Calculated properties

Within GGA-PBEsol, CdSb2 (space group P-3m1) is found to have a resistivity–mean free path product in the basal plane of 12.11 10⁻¹⁶ Ω m² and an out-of-plane (c-axis) ρλ product of 12.42 10⁻¹⁶ Ω m². SrMg2PtCd (space group I4mm) was studied in GGA-PBEsol, where its resistivity–mean free path product in the basal plane equals 13.98 10⁻¹⁶ Ω m², its out-of-plane (c-axis) ρλ product equals 13.97 10⁻¹⁶ Ω m², its Hill-averaged Poisson ratio equals 0.324, its longitudinal sound velocity v_l (polycrystalline) equals 3.476 km/s, its transverse acoustic velocity v_T in polycrystalline form equals 1.775 km/s and its Debye temperature from elastic constants equals 205.7 K. Within vdW-DF2, MgPdZn2 (space group P4/mmm) is found to have a resistivity–mean free path product in the basal plane of 7.698 10⁻¹⁶ Ω m² and an out-of-plane (c-axis) ρλ product of 9.889 10⁻¹⁶ Ω m². NiAu2Zn (space group P4/mmm) was studied in r²SCAN, where its resistivity–mean free path product in the basal plane equals 13.26 10⁻¹⁶ Ω m² and its out-of-plane (c-axis) ρλ product equals 27.33 10⁻¹⁶ Ω m². InHfZn (space group I4mm) was studied in r2SCAN+rVV10, where its resistivity–mean free path product in the basal plane equals 10.18 10⁻¹⁶ Ω m² and its out-of-plane (c-axis) ρλ product equals 28.25 10⁻¹⁶ Ω m². Within r²SCAN, HfGaAl2 (space group I4/mmm) is found to have a resistivity–mean free path product in the basal plane of 14.39 10⁻¹⁶ Ω m² and an out-of-plane (c-axis) ρλ product of 17.02 10⁻¹⁶ Ω m². Within r²SCAN, PdCuSb2 (space group P-3m1) (with the lattice vectors of PdAuSb2) is found to have a resistivity–mean free path product in the basal plane of 11.37 10⁻¹⁶ Ω m² and an out-of-plane (c-axis) ρλ product of 16.48 10⁻¹⁶ Ω m². Within GGA-PBEsol, BaRh2Zn (space group R-3m) is found to have a resistivity–mean free path product in the basal plane of 21.67 10⁻¹⁶ Ω m², an out-of-plane (c-axis) ρλ product of 183.4 10⁻¹⁶ Ω m² and a Hill-averaged Poisson ratio of 0.333.